Relaxed structures from a DFT study of these cases:
- an O vacancy with added F near the interface of SiO2 on Si0.5Ge0.5(001) strained to Si
- an O vacancy near the interface of SiO2 on Si0.5Ge0.5(001) strained to Si

They can include metastable forms and reference structures, such as a clean host or a free molecule. Learned potentials proposed many of the starting structures, and made any amorphous part.

A periodic cell (FGe44H6O68Si89, net moment 1 μB), relaxed in r2SCAN:
208
Lattice="10.8886 0 0 0 10.8886 0 0.5626 0.159 30.5215" pbc="T T T"
O 2.863 8.157 0.134
O 8.377 2.667 0.253
Si 4.393 4.148 0.634
Si 1.69 7.085 0.587
Si 3.933 9.319 0.623
Si 1.312 1.239 0.704
Si 9.134 9.101 0.742
Si 7.281 1.543 0.765
Si 9.445 3.782 0.84
Si 7.497 7.347 0.753
Si 2.796 5.395 1.869
Ge 5.619 8.228 1.937
Ge 5.717 2.799 2.047
Si 8.309 5.495 1.989
Ge 0.135 8.231 1.959
Si 2.808 10.877 1.996
Si 8.278 10.819 2.114
Ge 0.106 2.635 2.175
Ge 4.205 6.763 3.302
Ge 4.215 1.384 3.352
Si 1.533 4.082 3.395
Ge 9.71 6.789 3.422
Si 1.489 9.552 3.423
Si 7.022 4.159 3.466
Si 6.877 9.55 3.48
Ge 9.622 1.262 3.554
Si 2.875 8.174 4.735
Si 2.888 2.76 4.783
Si 8.322 2.764 4.848
Ge 0.168 5.395 4.846
Ge 5.559 5.432 4.825
Si 8.305 8.188 4.788
Ge 0.147 10.806 4.924
Ge 5.529 10.896 4.864
Ge 1.55 1.38 6.22
Ge 6.962 1.393 6.237
Si 4.201 4.076 6.225
Ge 1.568 6.816 6.205
Ge 6.975 6.822 6.218
Si 4.153 9.508 6.213
Si 9.664 4.065 6.253
Si 9.613 9.48 6.263
Si 2.875 5.416 7.618
Si 8.301 5.405 7.615
Ge 0.149 8.167 7.635
Ge 5.577 8.212 7.626
Si 2.84 10.851 7.623
Si 8.289 10.864 7.627
Ge 0.159 2.74 7.659
Ge 5.587 2.768 7.653
Ge 4.185 1.349 9.013
Si 1.561 4.079 9.033
Ge 4.203 6.796 9.04
Ge 9.65 6.764 9.026
Si 1.508 9.528 9.041
Si 6.952 9.551 9.039
Ge 9.628 1.343 9.052
Si 6.988 4.09 9.056
Si 2.889 2.742 10.435
Ge 11.052 5.38 10.429
Si 2.856 8.196 10.429
Si 8.3 8.177 10.382
Ge 5.561 10.885 10.447
Si 8.307 2.745 10.468
Ge 5.601 5.415 10.46
Ge 11.016 10.843 10.467
Ge 1.557 1.356 11.838
Ge 1.536 6.785 11.833
Ge 7.003 6.822 11.845
Si 4.18 9.538 11.832
Si 9.59 9.485 11.815
Ge 6.914 1.399 11.885
Si 4.228 4.063 11.858
Si 9.699 4.054 11.851
Si 2.909 5.413 13.23
Si 8.369 5.415 13.206
Ge 10.954 8.12 13.204
Ge 5.586 8.23 13.214
Si 8.219 10.801 13.19
Ge 11.081 2.722 13.274
Si 2.863 10.856 13.263
Ge 5.554 2.791 13.383
Ge 9.602 1.251 14.521
Si 1.456 9.455 14.538
Ge 4.244 6.829 14.631
Si 1.605 4.102 14.651
Si 7.065 4.18 14.675
Ge 9.614 6.775 14.725
Si 6.903 9.537 14.694
Ge 4.122 1.349 14.78
Si 10.939 10.719 15.872
Si 8.348 2.682 15.957
Si 2.805 8.186 15.95
Ge 11.091 5.388 16.061
Ge 5.854 5.72 16.074
Si 8.248 8.207 16.091
Si 3.012 2.959 16.193
Ge 5.595 10.911 16.183
O 1.075 0.89 16.592
Si 4.94 3.861 17.027
Si 10.065 3.614 17.235
Si 1.706 6.675 17.349
Si 7.301 1.195 17.427
Si 3.979 9.598 17.367
Si 9.417 9.746 17.367
Si 0.803 2.025 17.719
O 2.287 2.708 17.684
Ge 6.935 7.138 17.805
F 2.856 5.725 17.947
O 8.399 10.937 17.857
H 3.052 10.53 18.068
H 9.654 4.04 18.583
O 5.147 3.893 18.653
O 1.032 7.345 18.661
O 6.938 1.952 18.836
O 9.894 9.012 18.761
Si 5.33 8.537 18.903
O 0.354 1.231 19.056
Si 6.432 3.348 19.48
O 7.635 4.441 19.528
O 9.599 6.439 19.511
Si 10.589 7.731 19.476
Si 8.029 6.016 19.704
O 5.93 9.839 19.734
O 4.743 7.524 20.062
Si 10.949 1.257 20.641
O 9.358 1.197 21
O 5.901 3.092 20.964
O 11.05 8.17 20.961
O 0.695 2.628 21.179
Si 5.656 10.408 21.233
O 4.663 0.791 21.314
O 7.744 6.356 21.279
O 0.729 10.802 21.272
O 3.289 2.985 21.538
Si 4.567 7.676 21.67
Si 4.735 2.34 21.786
O 7.063 10.897 21.83
O 1.611 4.986 21.906
Si 10.958 9.469 21.922
O 3.039 7.297 22.032
Si 8.61 0.282 22.123
Si 1.807 3.367 22.077
O 4.96 9.202 22.072
O 9.381 9.749 22.186
O 5.515 6.671 22.499
Si 7.014 6.12 22.713
Si 2.334 6.088 22.843
O 6.997 4.559 23.169
O 5.212 2.525 23.327
O 0.814 9.177 23.316
O 8.722 1.02 23.548
O 1.536 2.847 23.58
O 3.478 5.258 23.633
O 7.699 6.98 23.902
O 1.334 6.691 23.952
Si 6.213 3.513 24.141
H 1.992 3.25 24.326
Si 0.672 8.066 24.479
O 10.02 7.762 24.768
Si 8.098 1.227 25.016
O 7.214 2.583 25.003
O 5.35 4.392 25.192
Si 3.924 5.136 25.17
Si 8.589 7.229 25.229
O 7.205 10.809 25.422
O 2.757 4.21 25.823
O 4.032 6.593 25.846
O 1.365 8.599 25.819
O 9.339 1.438 26.03
O 8.736 5.821 26.033
O 7.967 8.374 26.201
O 5.447 8.842 26.207
Si 6.892 9.566 26.425
H 2.815 10.607 26.351
O 0.778 2.681 26.67
Si 4.555 7.681 26.926
Si 2.151 9.444 26.951
Si 2.051 3.564 27.124
Si 10.172 2.237 27.153
O 9.379 3.616 27.496
Si 8.987 5.194 27.505
O 3.273 8.429 27.577
O 3.143 2.621 27.846
O 5.3 4.176 27.928
O 6.926 10.188 27.926
O 5.433 6.857 28.022
O 1.643 4.779 28.096
O 1.105 9.966 28.073
O 10.203 6.041 28.198
O 5.407 1.472 28.255
O 7.62 5.36 28.348
O 10.36 1.194 28.386
Si 4.59 2.838 28.527
Si 6.035 5.467 28.604
Si 6.171 0.245 29
Si 0.598 5.54 29.06
Si 11.021 10.769 29.085
O 9.908 9.746 29.684
O 1.417 6.734 29.78
H 7.758 7.281 29.844
O 5.103 10.225 29.816
O 7.259 0.92 29.978
O 4.437 3.138 30.114
O 10.924 4.474 30.125
H 2.438 2.285 30.211
O 5.757 5.4 30.208
O 0.94 0.328 30.408

A periodic cell (FGe44H6O68Si89, charge +1), relaxed in r2SCAN:
208
Lattice="10.8886 0 0 0 10.8886 0 0.5626 0.159 30.5215" pbc="T T T"
O 2.876 8.168 0.143
O 8.393 2.676 0.256
Si 4.407 4.142 0.626
Si 1.704 7.091 0.585
Si 3.942 9.331 0.639
Si 1.329 1.247 0.704
Si 7.3 1.546 0.759
Si 9.459 3.794 0.841
Si 7.511 7.359 0.763
Si 9.153 9.107 0.754
Si 2.816 5.402 1.866
Ge 5.637 8.245 1.948
Ge 5.74 2.807 2.043
Si 8.327 5.509 1.996
Ge 0.158 8.243 1.965
Si 2.824 10.894 2.009
Si 8.3 10.833 2.119
Ge 0.126 2.65 2.174
Ge 4.222 6.776 3.304
Ge 4.241 1.406 3.357
Si 1.553 4.1 3.397
Ge 9.73 6.807 3.425
Si 1.508 9.568 3.431
Si 7.04 4.171 3.466
Si 6.9 9.57 3.487
Ge 9.643 1.28 3.558
Si 2.902 8.197 4.74
Si 2.923 2.792 4.787
Si 8.347 2.787 4.85
Ge 0.194 5.423 4.849
Ge 5.584 5.452 4.823
Si 8.336 8.214 4.794
Ge 5.557 0.033 4.87
Ge 0.175 10.832 4.93
Ge 1.593 1.405 6.216
Ge 6.993 1.42 6.245
Si 4.229 4.115 6.24
Ge 1.589 6.848 6.212
Ge 7.003 6.842 6.213
Si 4.183 9.534 6.216
Si 9.691 4.093 6.251
Si 9.645 9.508 6.272
Ge 0.215 2.784 7.64
Si 8.329 5.435 7.615
Si 2.909 5.472 7.632
Ge 5.617 8.242 7.619
Si 2.875 10.879 7.632
Si 8.334 10.9 7.635
Ge 5.617 2.797 7.66
Ge 0.186 8.206 7.654
Ge 4.218 1.379 9.027
Ge 9.707 1.387 9.033
Si 1.601 4.122 9.033
Ge 9.678 6.795 9.027
Si 6.993 9.575 9.03
Si 7.014 4.127 9.058
Ge 4.226 6.875 9.059
Si 1.548 9.57 9.07
Si 2.915 2.779 10.44
Si 8.391 2.791 10.426
Ge 0.216 5.434 10.428
Ge 5.602 5.456 10.446
Si 8.339 8.212 10.386
Ge 5.61 10.905 10.441
Si 2.909 8.288 10.494
Ge 11.073 10.905 10.496
Ge 7.037 1.402 11.801
Si 9.756 4.098 11.835
Ge 6.995 6.865 11.818
Si 9.643 9.528 11.809
Ge 1.617 1.418 11.905
Si 4.244 4.095 11.856
Ge 1.582 6.834 11.853
Si 4.228 9.666 11.926
Si 8.41 5.48 13.131
Ge 5.722 2.835 13.227
Ge 11.049 8.238 13.217
Ge 5.6 8.257 13.241
Si 8.267 10.813 13.193
Ge 11.066 2.74 13.315
Si 2.909 5.421 13.265
Si 2.993 0.183 13.426
Ge 9.633 1.236 14.572
Si 7.147 4.195 14.572
Ge 4.261 6.819 14.636
Ge 9.561 6.912 14.607
Si 1.574 9.573 14.578
Si 1.51 4.191 14.705
Si 6.933 9.558 14.697
Ge 4.493 1.625 14.919
Si 8.272 2.635 15.94
Si 11.054 10.786 15.942
Ge 10.864 5.469 15.977
Ge 5.809 5.552 16.004
Si 2.84 8.2 15.973
Si 8.222 8.197 16.084
Ge 5.673 10.874 16.253
Si 4.767 3.521 16.641
O 1.097 1.03 16.715
Si 2.581 3.802 16.799
Si 9.898 3.674 17.195
Si 1.49 6.752 17.227
Si 9.52 9.663 17.348
Si 3.993 9.609 17.409
Si 7.4 1.084 17.532
F 2.586 5.473 17.647
Si 0.59 2.108 17.824
Ge 6.88 7.038 17.75
O 8.542 10.867 17.855
O 1.924 3.034 18.074
O 5.37 3.288 18.137
H 3.056 10.55 18.086
H 9.519 4.138 18.533
O 1.053 7.178 18.718
O 9.98 8.899 18.721
Si 5.333 8.478 18.907
O 7.193 1.79 18.999
O 10.993 1.25 19.091
Si 6.443 3.185 19.343
O 7.502 4.41 19.446
O 9.549 6.363 19.497
Si 10.585 7.616 19.502
Si 7.965 5.962 19.672
O 6.01 9.721 19.765
O 4.688 7.455 20.021
Si 10.793 1.202 20.693
O 5.625 3.154 20.712
O 11.03 8.069 20.977
O 9.219 1.108 21.076
O 4.666 0.75 21.165
O 7.678 6.316 21.234
Si 5.616 10.336 21.23
O 0.619 10.729 21.228
O 0.545 2.558 21.253
O 3.14 2.842 21.532
Si 4.482 7.619 21.634
Si 4.638 2.295 21.663
O 1.528 4.903 21.926
Si 10.898 9.388 21.914
O 2.962 7.199 21.968
O 4.807 9.165 22.012
O 6.971 10.783 21.964
Si 1.693 3.284 22.12
Si 8.535 0.145 22.195
O 9.308 9.612 22.153
O 5.465 6.66 22.473
Si 6.958 6.085 22.68
Si 2.271 6.019 22.835
O 6.941 4.512 23.077
O 5.22 2.471 23.163
O 0.779 9.14 23.301
O 8.756 0.838 23.623
O 1.454 2.791 23.632
O 3.436 5.206 23.606
O 1.302 6.657 23.949
O 7.645 6.914 23.886
Si 6.179 3.443 24.043
H 1.915 3.207 24.369
Si 0.623 8.029 24.468
O 9.963 7.73 24.706
O 7.196 2.522 24.887
Si 8.078 1.174 25.041
O 5.306 4.282 25.116
Si 3.907 5.078 25.139
Si 8.547 7.19 25.206
O 7.152 10.795 25.476
O 2.732 4.183 25.814
O 4.067 6.532 25.809
O 1.286 8.565 25.821
O 8.73 5.795 26.023
O 9.292 1.449 26.069
O 7.928 8.337 26.176
O 5.411 8.819 26.219
H 2.802 10.535 26.309
Si 6.859 9.528 26.45
O 0.767 2.67 26.693
Si 4.531 7.634 26.909
Si 2.119 9.397 26.932
Si 2.048 3.549 27.135
Si 10.158 2.234 27.178
O 9.376 3.618 27.524
Si 8.993 5.197 27.508
O 3.221 8.351 27.54
O 3.156 2.614 27.846
O 5.327 4.159 27.914
O 5.41 6.835 28.019
O 6.917 10.132 27.959
O 1.658 4.773 28.104
O 1.108 9.958 28.068
O 5.429 1.459 28.245
O 10.219 6.045 28.183
O 10.357 1.185 28.403
O 7.629 5.385 28.35
Si 4.611 2.826 28.517
Si 6.041 5.459 28.598
Si 6.183 0.234 29.007
Si 0.61 5.547 29.055
Si 11.037 10.765 29.089
O 9.928 9.743 29.698
O 1.428 6.741 29.78
O 5.1 10.247 29.838
H 7.77 7.291 29.855
O 7.277 0.916 29.977
O 4.462 3.128 30.106
O 10.93 4.49 30.126
H 2.457 2.3 30.217
O 5.767 5.394 30.202
O 0.97 0.33 30.404

A periodic cell (FGe44H6O68Si89, charge -1), relaxed in r2SCAN:
208
Lattice="10.8886 0 0 0 10.8886 0 0.5626 0.159 30.5215" pbc="T T T"
O 2.858 8.16 0.127
O 8.374 2.665 0.245
Si 4.383 4.148 0.622
Si 1.686 7.086 0.583
Si 3.93 9.321 0.62
Si 1.303 1.245 0.698
Si 9.129 9.099 0.738
Si 7.276 1.541 0.758
Si 9.435 3.785 0.84
Si 7.489 7.349 0.752
Si 2.793 5.397 1.864
Ge 5.612 8.231 1.938
Ge 5.708 2.798 2.035
Si 8.297 5.496 1.988
Ge 0.13 8.23 1.956
Si 2.8 10.88 1.988
Si 8.274 10.82 2.109
Ge 0.102 2.641 2.17
Ge 4.208 1.387 3.349
Ge 4.199 6.766 3.302
Si 1.528 4.088 3.393
Ge 9.702 6.789 3.419
Si 1.483 9.555 3.419
Ge 9.618 1.265 3.55
Si 7.009 4.158 3.463
Si 6.874 9.554 3.478
Si 2.869 8.179 4.734
Si 2.883 2.765 4.782
Si 8.315 2.765 4.845
Ge 0.162 5.399 4.845
Ge 5.552 5.434 4.826
Si 8.3 8.19 4.788
Ge 0.144 10.811 4.922
Ge 5.524 10.9 4.862
Ge 1.547 1.384 6.221
Ge 6.958 1.396 6.238
Si 4.191 4.083 6.229
Ge 1.558 6.824 6.203
Ge 6.971 6.823 6.219
Si 4.151 9.511 6.212
Si 9.658 4.066 6.251
Si 9.61 9.483 6.261
Si 2.861 5.427 7.621
Si 8.3 5.409 7.618
Ge 0.145 8.175 7.639
Ge 5.573 8.214 7.628
Si 2.839 10.855 7.625
Si 8.288 10.863 7.627
Ge 0.155 2.744 7.661
Ge 5.582 2.773 7.653
Ge 4.184 1.353 9.016
Si 1.549 4.091 9.039
Ge 4.188 6.808 9.043
Ge 9.648 6.77 9.031
Si 1.509 9.534 9.048
Si 6.954 9.549 9.042
Ge 9.633 1.338 9.052
Si 6.984 4.094 9.057
Si 2.887 2.755 10.431
Ge 5.585 5.42 10.45
Ge 11.043 5.39 10.447
Si 2.855 8.212 10.45
Si 8.297 8.175 10.396
Ge 5.568 10.888 10.445
Si 8.306 2.738 10.46
Ge 11.023 10.849 10.481
Ge 1.559 1.388 11.845
Ge 6.968 6.824 11.844
Si 9.598 9.485 11.826
Ge 6.927 1.391 11.886
Si 4.227 4.066 11.86
Si 9.671 4.051 11.851
Ge 1.541 6.791 11.85
Si 4.186 9.57 11.852
Si 2.926 5.416 13.244
Si 8.307 5.39 13.196
Ge 10.959 8.124 13.222
Ge 5.584 8.25 13.235
Si 8.233 10.805 13.204
Ge 11.072 2.749 13.279
Si 2.879 10.912 13.279
Ge 5.564 2.784 13.375
Ge 9.635 1.242 14.53
Si 1.51 9.472 14.514
Si 1.603 4.118 14.662
Si 7.054 4.126 14.718
Ge 9.593 6.704 14.667
Ge 4.265 6.829 14.655
Si 6.941 9.523 14.719
Ge 4.182 1.379 14.832
Si 10.973 10.68 15.874
Si 8.396 2.65 15.984
Si 2.767 8.14 15.96
Ge 11.139 5.466 16.065
Ge 5.876 5.705 16.088
Si 8.353 8.189 16.07
Si 3.02 3.003 16.2
Ge 5.639 10.882 16.223
O 1.088 0.89 16.574
Si 0.854 7.515 17.121
Si 10.111 3.659 17.216
Si 4.412 4.459 17.324
Si 3.971 9.558 17.348
Si 9.608 9.582 17.402
Si 7.437 1.079 17.463
Si 0.809 2.02 17.701
O 2.306 2.673 17.696
Ge 6.999 7.155 17.771
O 8.52 10.817 17.828
F 3.44 5.449 18.129
H 3.074 10.499 18.078
O 5.258 3.642 18.44
H 9.699 4.046 18.577
O 1.039 7.309 18.779
O 7.088 1.854 18.874
Si 5.356 8.512 18.87
O 0.355 1.217 19.04
O 9.85 8.995 18.955
Si 6.492 3.263 19.393
O 7.629 4.42 19.471
O 9.604 6.391 19.613
Si 10.592 7.691 19.604
Si 8.024 5.993 19.682
O 5.937 9.827 19.708
O 4.808 7.495 20.054
Si 10.944 1.228 20.618
O 5.884 3.091 20.871
O 9.354 1.179 20.987
O 11.035 8.105 21.112
O 0.691 2.594 21.177
Si 5.649 10.402 21.194
O 4.658 0.789 21.265
O 7.67 6.32 21.253
O 0.715 10.772 21.264
O 3.286 2.996 21.49
Si 4.569 7.674 21.646
Si 4.735 2.343 21.715
O 7.05 10.886 21.819
O 1.586 4.973 21.893
Si 1.805 3.355 22.048
O 3.034 7.289 21.985
O 4.936 9.208 22.042
Si 10.947 9.468 21.973
Si 8.594 0.285 22.111
O 9.373 9.764 22.245
O 5.49 6.693 22.539
Si 6.986 6.115 22.701
Si 2.315 6.095 22.8
O 6.972 4.556 23.169
O 5.211 2.522 23.261
O 0.808 9.237 23.385
O 8.682 1.062 23.523
O 1.567 2.83 23.558
O 3.451 5.266 23.61
O 1.329 6.713 23.916
O 7.702 6.966 23.884
Si 6.179 3.501 24.116
H 2.004 3.267 24.296
Si 0.667 8.068 24.487
O 10.017 7.747 24.768
Si 8.074 1.237 24.997
O 7.164 2.575 25.006
Si 3.895 5.142 25.143
O 5.301 4.364 25.17
Si 8.582 7.218 25.212
O 7.205 10.803 25.407
O 2.717 4.238 25.808
O 4.03 6.593 25.83
O 1.351 8.543 25.858
O 9.321 1.453 26.008
O 8.723 5.812 26.026
O 7.959 8.364 26.187
O 5.443 8.841 26.194
H 2.793 10.578 26.324
Si 6.89 9.562 26.41
O 0.769 2.678 26.665
Si 4.558 7.676 26.912
Si 2.146 9.422 26.954
Si 10.161 2.233 27.138
Si 2.042 3.566 27.11
O 9.374 3.613 27.493
Si 8.987 5.193 27.497
O 3.284 8.425 27.58
O 3.153 2.625 27.808
O 5.317 4.169 27.914
O 6.923 10.185 27.912
O 5.44 6.85 28.002
O 1.643 4.763 28.108
O 1.115 9.963 28.083
O 5.403 1.467 28.249
O 10.21 6.039 28.178
O 10.346 1.177 28.361
O 7.628 5.362 28.352
Si 4.592 2.839 28.509
Si 6.04 5.464 28.595
Si 6.171 0.24 28.991
Si 0.596 5.539 29.056
Si 11.014 10.765 29.079
O 9.903 9.739 29.676
O 1.415 6.736 29.771
H 7.748 7.288 29.841
O 5.105 10.221 29.809
O 7.261 0.918 29.965
O 4.423 3.147 30.092
O 10.907 4.485 30.123
H 2.43 2.279 30.193
O 5.749 5.401 30.195
O 0.917 0.342 30.404

A periodic cell (FGe44H6O68Si89, charge +1), relaxed in HSE06:
208
Lattice="10.8886 0 0 0 10.8886 0 0.5626 0.159 30.5215" pbc="T T T"
O 2.878 8.144 0.157
O 8.382 2.662 0.277
Si 4.411 4.146 0.635
Si 1.707 7.071 0.599
Si 3.946 9.306 0.641
Si 1.331 1.215 0.714
Si 7.291 1.532 0.774
Si 7.519 7.337 0.779
Si 9.153 9.096 0.756
Si 9.453 3.773 0.856
Si 2.818 5.39 1.88
Si 8.32 5.484 2.014
Ge 0.149 8.219 1.972
Ge 5.635 8.217 1.953
Si 2.813 10.854 2.017
Ge 5.724 2.788 2.055
Si 8.288 10.81 2.123
Ge 0.123 2.62 2.178
Ge 4.216 6.757 3.315
Ge 4.22 1.377 3.361
Si 1.548 4.074 3.396
Ge 9.722 6.783 3.436
Si 1.497 9.536 3.443
Si 7.025 4.149 3.48
Si 6.89 9.544 3.489
Ge 9.631 1.256 3.561
Si 2.886 8.165 4.749
Si 2.897 2.757 4.791
Ge 5.562 5.425 4.837
Si 8.315 8.185 4.796
Si 8.33 2.756 4.855
Ge 0.182 5.384 4.851
Ge 0.151 10.798 4.933
Ge 5.537 10.889 4.87
Ge 1.556 1.374 6.223
Ge 6.971 1.384 6.245
Si 4.199 4.075 6.238
Ge 1.578 6.804 6.215
Ge 6.983 6.816 6.222
Si 4.161 9.503 6.219
Si 9.671 4.059 6.255
Si 9.615 9.477 6.274
Si 2.875 5.411 7.642
Si 8.308 5.399 7.615
Ge 0.157 8.16 7.634
Ge 5.585 8.208 7.629
Si 2.846 10.844 7.624
Si 8.294 10.857 7.642
Ge 0.165 2.736 7.661
Ge 5.593 2.765 7.651
Ge 4.188 1.351 9.008
Ge 9.654 6.762 9.024
Si 1.515 9.521 9.038
Ge 9.637 1.344 9.059
Si 1.552 4.073 9.05
Si 6.992 4.088 9.051
Ge 4.209 6.804 9.052
Si 6.956 9.542 9.05
Si 2.892 2.736 10.435
Ge 11.037 5.378 10.444
Si 2.86 8.207 10.439
Si 8.307 8.166 10.388
Ge 5.56 10.888 10.442
Si 8.307 2.75 10.464
Ge 5.609 5.413 10.457
Ge 11.027 10.834 10.465
Ge 1.566 1.346 11.841
Si 4.227 4.064 11.847
Ge 1.541 6.784 11.832
Si 9.597 9.481 11.81
Si 4.171 9.569 11.843
Ge 6.92 1.399 11.873
Si 9.663 4.063 11.869
Ge 7.01 6.81 11.855
Ge 11.062 2.712 13.24
Si 2.913 5.407 13.223
Ge 10.965 8.122 13.202
Ge 5.595 8.25 13.184
Si 8.225 10.799 13.172
Si 8.341 5.41 13.268
Si 2.869 10.877 13.309
Ge 5.557 2.794 13.363
Ge 9.61 1.243 14.501
Si 1.591 4.071 14.606
Ge 4.267 6.841 14.592
Si 1.46 9.451 14.556
Si 7.024 4.139 14.726
Ge 9.626 6.791 14.735
Si 6.915 9.537 14.668
Ge 4.181 1.374 14.808
Si 2.845 8.187 15.948
Si 10.95 10.736 15.868
Si 8.366 2.648 15.957
Ge 11.088 5.338 16.033
Ge 5.869 5.773 16.089
Si 8.264 8.239 16.079
Si 2.969 2.952 16.174
Ge 5.623 10.879 16.182
O 1.085 0.903 16.596
Si 10.056 3.598 17.248
Si 4.369 4.463 17.209
Si 1.709 6.646 17.282
Si 7.326 1.154 17.426
Si 3.99 9.602 17.382
Si 9.451 9.75 17.357
Si 0.794 2.017 17.738
O 2.273 2.711 17.69
Ge 6.964 7.197 17.805
F 3.048 5.604 17.86
O 8.427 10.922 17.906
H 3.048 10.542 18.047
O 5.029 3.934 18.575
H 9.633 4.045 18.584
O 6.828 2.006 18.726
O 1.115 7.165 18.686
O 10.025 8.93 18.656
Si 5.341 8.556 18.919
O 11.233 1.234 19.07
Si 6.334 3.391 19.388
O 7.537 4.481 19.414
Si 10.649 7.659 19.446
O 9.61 6.407 19.477
Si 8.03 6.019 19.68
O 5.945 9.844 19.744
O 4.751 7.522 20.049
Si 10.94 1.245 20.66
O 5.812 3.128 20.866
O 11.095 8.149 20.909
O 9.351 1.173 21.011
O 0.672 2.617 21.2
Si 5.659 10.404 21.246
O 4.675 0.789 21.288
O 7.774 6.309 21.259
O 0.728 10.782 21.253
O 3.253 2.949 21.537
Si 4.579 7.665 21.666
Si 4.715 2.338 21.752
O 7.065 10.874 21.848
O 1.612 4.967 21.928
Si 10.966 9.438 21.885
O 3.061 7.256 22.015
Si 8.619 0.233 22.127
Si 1.787 3.349 22.102
O 4.944 9.196 22.059
O 9.382 9.695 22.11
O 5.557 6.678 22.471
Si 7.044 6.103 22.704
Si 2.351 6.07 22.856
O 7 4.544 23.145
O 5.238 2.518 23.267
O 0.808 9.15 23.279
O 8.767 0.922 23.566
O 1.524 2.827 23.599
O 3.496 5.244 23.638
O 7.739 6.951 23.887
O 1.359 6.695 23.953
Si 6.227 3.487 24.112
H 1.961 3.235 24.351
Si 0.684 8.066 24.47
O 10.038 7.755 24.765
O 7.238 2.546 24.936
Si 8.12 1.193 25.015
O 5.355 4.335 25.174
Si 3.943 5.104 25.175
Si 8.611 7.217 25.228
O 7.213 10.799 25.446
O 2.763 4.2 25.828
O 4.08 6.558 25.843
O 1.382 8.634 25.786
O 9.351 1.441 26.026
O 8.764 5.817 26.037
O 7.975 8.364 26.183
O 5.46 8.821 26.221
Si 6.9 9.55 26.439
H 2.847 10.607 26.382
O 0.794 2.67 26.68
Si 4.569 7.656 26.929
Si 2.166 9.438 26.948
Si 2.065 3.553 27.135
Si 10.187 2.227 27.155
O 9.396 3.608 27.496
Si 9.009 5.186 27.508
O 3.27 8.393 27.553
O 3.165 2.619 27.851
O 5.335 4.157 27.934
O 6.925 10.168 27.94
O 5.436 6.836 28.033
O 1.652 4.757 28.113
O 1.111 9.941 28.068
O 10.224 6.026 28.204
O 5.417 1.459 28.28
O 7.64 5.363 28.342
O 10.371 1.171 28.375
Si 4.61 2.832 28.536
Si 6.057 5.454 28.608
Si 6.182 0.231 29.017
Si 0.612 5.525 29.074
Si 11.038 10.754 29.081
O 9.931 9.738 29.703
O 1.437 6.709 29.799
O 5.12 10.219 29.845
H 7.785 7.255 29.873
O 7.271 0.906 29.992
O 4.443 3.148 30.116
O 10.924 4.477 30.146
H 2.499 2.26 30.247
O 5.786 5.386 30.212
O 0.967 0.325 30.392
